At the r2SCAN-D4//ωB97X-D3(BJ) level, the gas-phase dissociation SiH2(NHtBu) → SiH2 + NHtBu (remark: not checked against measurements) shows a BDE at 0 K of 3.38 eV.